Relaxed structures from a DFT study of MoCl5 adsorbed on amorphous Al2O3 with 7.2 F per nm²

They can include metastable forms and reference structures, such as a clean host or a free molecule. Learned potentials proposed many of the starting structures, and made any amorphous part.

A slab (Al36Cl5F8H6MoO53, net moment 1 μB), relaxed in r2SCAN+rVV10 with the first 52 atoms held:
109
Lattice="10.3634 0 0 -0.0736 10.699 0 0 0 32" pbc="T T F"
H 0.559 4.656 5
H 9.607 0.713 5.199
H 5.632 10.403 5.731
O 0.467 5.129 5.829
O 9.748 10.666 5.761
H 9.216 6.821 6.071
O 5.081 10.394 6.52
H 5.85 3.325 6.611
H 1.074 0.032 6.696
O 8.667 6.339 6.703
O 9.895 2.857 6.856
O 7.309 9.059 6.923
O 7.394 1.112 7.008
O 5.21 2.731 7.013
O 2.407 3.369 7.13
Al 9.449 4.684 7.081
Al 1.776 5.05 7.104
O 2.843 6.349 7.106
Al 8.641 10.293 7.097
O 1.708 0.529 7.281
Al 1.059 2.227 7.485
Al 5.694 1.061 7.626
O 7.882 4.029 7.639
O 9.609 8.793 7.656
Al 8.473 2.212 7.85
Al 5.698 9.097 7.78
Al 8.071 7.673 7.858
O 3.776 9.044 8.201
Al 3.864 3.176 8.336
O 0.419 4.942 8.326
O 9.387 0.712 8.424
Al 3.141 7.388 8.432
O 4.031 1.361 8.509
O 6.329 7.542 8.528
Al 2.936 10.63 8.5
O 5.972 10.427 8.972
Al 6.879 4.149 9.114
O 0.801 2.328 9.245
O 5.134 4.168 9.174
Al 10.305 8.272 9.16
O 1.593 7.613 9.329
O 9.011 7.104 9.36
O 7.605 2.534 9.503
O 2.728 4.054 9.619
Al 0.226 0.58 9.739
O 4.096 6.629 9.674
Al 0.954 4.024 9.782
O 1.936 10.629 9.955
O 7.274 5.504 10.122
Al 5.875 6.843 10.183
O 9.971 9.604 10.252
Al 4.009 4.947 10.604
Al 8.881 5.93 10.7
Al 5.887 10.102 10.68
O 10.067 4.585 10.892
Al 1.998 7.237 11.037
Al 8.128 1.854 11.051
O 9.806 1.27 11.232
O 6.337 8.389 11.204
O 7.003 0.574 11.473
O 2.486 5.626 11.534
O 5.215 5.716 11.647
O 0.319 7.44 11.649
Al 2.598 10.435 11.688
O 4.458 10.563 11.663
Al 10.085 9.137 11.9
O 2.775 8.533 11.97
O 8.038 3.244 12.129
O 2.286 1.438 12.332
O 5.207 2.517 12.319
O 8.622 5.915 12.502
O 0.905 10.181 12.591
Al 9.52 4.295 12.736
Al 0.438 1.193 12.757
Al 5.74 0.716 12.926
Al 7.061 8.486 12.934
O 8.842 8.532 12.94
F 0.362 2.981 13.006
Al 3.601 2.336 13.067
Al 6.626 3.199 13.221
Al 2.259 5.226 13.276
Al 9.955 6.942 13.316
Al 5.148 5.974 13.383
O 0.546 5.42 13.472
O 3.179 3.865 13.625
Al 2.743 8.138 13.709
O 6.615 10.002 13.686
O 6.486 7.081 13.805
O 3.47 6.531 13.852
O 6.152 4.665 14.041
F 4.268 1.028 14.058
O 9.494 1.108 14.059
O 6.808 1.691 14.079
F 1.05 7.867 14.142
O 8.682 4.087 14.437
Al 7.617 5.668 14.503
F 3.345 9.342 14.641
Al 7.886 0.394 14.652
F 9.037 6.753 14.829
Al 9.372 2.602 15.142
F 8.126 9.78 15.792
F 0.441 2.876 15.912
F 8.265 1.663 16.11
Cl 5.496 8.885 16.597
Cl 7.071 6.045 16.694
Cl 9.614 7.995 17.511
Mo 7.464 8.575 17.587
Cl 7.663 10.551 18.617
Cl 6.829 7.584 19.483

A slab (Al36Cl5F8H6MoO53, net moment 1 μB), relaxed in r2SCAN+rVV10 with the first 52 atoms held:
109
Lattice="10.3634 0 0 -0.0736 10.699 0 0 0 32" pbc="T T F"
H 0.559 4.656 5
H 9.607 0.713 5.199
H 5.632 10.403 5.731
O 0.467 5.129 5.829
O 9.748 10.666 5.761
H 9.216 6.821 6.071
O 5.081 10.394 6.52
H 5.85 3.325 6.611
H 1.074 0.032 6.696
O 8.667 6.339 6.703
O 9.895 2.857 6.856
O 7.309 9.059 6.923
O 7.394 1.112 7.008
O 5.21 2.731 7.013
O 2.407 3.369 7.13
Al 9.449 4.684 7.081
Al 1.776 5.05 7.104
O 2.843 6.349 7.106
Al 8.641 10.293 7.097
O 1.708 0.529 7.281
Al 1.059 2.227 7.485
Al 5.694 1.061 7.626
O 7.882 4.029 7.639
O 9.609 8.793 7.656
Al 8.473 2.212 7.85
Al 5.698 9.097 7.78
Al 8.071 7.673 7.858
O 3.776 9.044 8.201
Al 3.864 3.176 8.336
O 0.419 4.942 8.326
O 9.387 0.712 8.424
Al 3.141 7.388 8.432
O 4.031 1.361 8.509
O 6.329 7.542 8.528
Al 2.936 10.63 8.5
O 5.972 10.427 8.972
Al 6.879 4.149 9.114
O 0.801 2.328 9.245
O 5.134 4.168 9.174
Al 10.305 8.272 9.16
O 1.593 7.613 9.329
O 9.011 7.104 9.36
O 7.605 2.534 9.503
O 2.728 4.054 9.619
Al 0.226 0.58 9.739
O 4.096 6.629 9.674
Al 0.954 4.024 9.782
O 1.936 10.629 9.955
O 7.274 5.504 10.122
Al 5.875 6.843 10.183
O 9.971 9.604 10.252
Al 4.009 4.947 10.604
Al 8.878 5.938 10.711
Al 5.932 10.068 10.665
O 10.055 4.585 10.897
Al 1.979 7.263 11.044
Al 8.135 1.84 11.071
O 9.834 1.283 11.232
O 6.339 8.375 11.221
O 7.072 0.491 11.535
O 2.457 5.645 11.505
O 5.209 5.718 11.642
Al 2.663 10.412 11.636
O 4.495 10.57 11.586
O 0.305 7.481 11.671
Al 10.075 9.194 11.925
O 2.817 8.527 11.963
O 2.405 1.498 12.161
O 8.09 3.158 12.233
O 5.342 2.475 12.323
O 8.613 5.927 12.511
O 0.996 10.223 12.499
Al 0.661 1.279 12.602
Al 9.556 4.271 12.773
Al 5.739 0.698 12.869
F 0.483 3.02 12.918
O 8.789 8.579 12.928
Al 3.69 2.375 12.968
Al 7.001 8.509 12.986
Al 2.254 5.253 13.242
Al 9.943 6.977 13.334
Al 6.712 3.116 13.37
Al 5.098 5.91 13.382
O 3.299 3.938 13.462
O 0.548 5.447 13.491
Al 2.756 8.156 13.717
O 6.435 7.061 13.832
O 6.266 9.892 13.805
O 3.446 6.532 13.851
F 4.194 1.018 13.95
O 6.158 4.64 14.024
F 1.042 7.908 14.111
Cl 9.651 0.89 14.321
O 6.689 1.615 14.275
O 8.718 4.225 14.406
Al 7.593 5.722 14.364
F 3.386 9.344 14.636
F 8.96 6.844 14.831
Al 6.523 0.2 15.312
Al 8.991 4.218 16.129
F 7.572 5.281 16.238
F 5.225 0.21 16.322
Cl 1.684 2.376 16.335
Cl 0.75 9.849 16.581
O 8.995 2.53 16.68
Mo 10.18 1.186 16.827
F 10.258 4.994 16.825
Cl 7.968 10.34 16.817
Cl 0.044 1.226 19.063

A slab (Al36Cl5F8H6MoO53, net moment 1 μB), relaxed in r2SCAN+rVV10 with the first 52 atoms held:
109
Lattice="10.3634 0 0 -0.0736 10.699 0 0 0 32" pbc="T T F"
H 0.559 4.656 5
H 9.607 0.713 5.199
H 5.632 10.403 5.731
O 0.467 5.129 5.829
O 9.748 10.666 5.761
H 9.216 6.821 6.071
O 5.081 10.394 6.52
H 5.85 3.325 6.611
H 1.074 0.032 6.696
O 8.667 6.339 6.703
O 9.895 2.857 6.856
O 7.309 9.059 6.923
O 7.394 1.112 7.008
O 5.21 2.731 7.013
O 2.407 3.369 7.13
Al 9.449 4.684 7.081
Al 1.776 5.05 7.104
O 2.843 6.349 7.106
Al 8.641 10.293 7.097
O 1.708 0.529 7.281
Al 1.059 2.227 7.485
Al 5.694 1.061 7.626
O 7.882 4.029 7.639
O 9.609 8.793 7.656
Al 8.473 2.212 7.85
Al 5.698 9.097 7.78
Al 8.071 7.673 7.858
O 3.776 9.044 8.201
Al 3.864 3.176 8.336
O 0.419 4.942 8.326
O 9.387 0.712 8.424
Al 3.141 7.388 8.432
O 4.031 1.361 8.509
O 6.329 7.542 8.528
Al 2.936 10.63 8.5
O 5.972 10.427 8.972
Al 6.879 4.149 9.114
O 0.801 2.328 9.245
O 5.134 4.168 9.174
Al 10.305 8.272 9.16
O 1.593 7.613 9.329
O 9.011 7.104 9.36
O 7.605 2.534 9.503
O 2.728 4.054 9.619
Al 0.226 0.58 9.739
O 4.096 6.629 9.674
Al 0.954 4.024 9.782
O 1.936 10.629 9.955
O 7.274 5.504 10.122
Al 5.875 6.843 10.183
O 9.971 9.604 10.252
Al 4.009 4.947 10.604
Al 8.864 5.956 10.705
Al 5.949 10.052 10.657
O 10.053 4.649 10.852
Al 8.173 1.818 11.048
Al 1.984 7.273 11.047
O 6.359 8.357 11.211
O 9.856 1.239 11.281
O 7.106 0.469 11.502
O 2.46 5.654 11.503
O 5.213 5.713 11.642
Al 2.68 10.414 11.64
O 4.524 10.558 11.589
O 0.322 7.507 11.692
Al 10.083 9.227 11.934
O 2.827 8.534 11.973
O 2.498 1.478 12.172
O 8.143 3.175 12.158
O 5.405 2.468 12.324
O 8.627 5.934 12.518
O 0.999 10.242 12.528
F 0.602 3.121 12.578
Al 0.749 1.322 12.659
Al 9.6 4.276 12.71
Al 5.792 0.695 12.835
O 8.803 8.592 12.946
Al 3.758 2.374 12.984
Al 7.015 8.469 12.963
Al 2.269 5.242 13.232
Al 6.806 3.115 13.329
Al 9.971 6.985 13.337
O 3.369 3.959 13.433
Al 5.1 5.866 13.386
O 0.562 5.443 13.497
Al 2.773 8.158 13.726
O 6.45 7.031 13.828
O 6.279 9.863 13.76
O 3.456 6.527 13.855
F 4.315 1.051 14.004
O 6.193 4.609 14.013
F 1.06 7.913 14.147
O 6.892 1.571 14.164
O 8.716 4.144 14.341
Al 7.631 5.698 14.331
F 3.411 9.334 14.662
Cl 0.315 1.462 14.779
F 8.993 6.807 14.836
Al 6.764 0.161 15.191
Al 8.901 3.978 16.058
F 7.641 5.22 16.209
Cl 8.476 10.091 16.215
F 5.72 0.341 16.453
O 8.291 2.451 16.812
F 10.283 4.376 16.846
Mo 8.754 1.276 18.043
Cl 0.467 0.491 18.249
Cl 7.251 0.101 19.191
Cl 9.034 2.778 19.704
